First-principles data

| Formula | Symmetry | System | Method | Cell volume per atom [Å³/atom] |
|---|---|---|---|---|
| ordered Rb0.5Na0.5MgSb | P4mm | - | r²SCAN | 32.1 |
| CsK3Au2BiSb | Pm | - | GGA-PBEsol | 35.6 |
| Ca2CN2O | R-3m | - | MACE-MPA-0 (machine-learned potential) | 14.7 |
| LiCuInAlSe4 | I-4 | - | r²SCAN | 23.7 |
| In3Ga2P2Sb3 | C2 | +0.8% biaxial strain in the (010) plane | MACE-MPA-0 (machine-learned potential) | 29.5 |
| CoPd2Si6 | P-3m1 | - | SCAN | 14.4 |
| ScGa2Al2N5 | R3m | +1% biaxial strain in the (0001) plane | HSE | 11.7 |
| TiVB4 | P6/mmm | 1 + 1 superlattice | GGA-PBEsol | 8.0 |